crystal	space group	case	method	remark	highest optical phonon frequency at Γ [cm^-1]
HgTiCO	P3m1	on the lattice of HgZrCO	PBEsol	without LO-TO splitting	688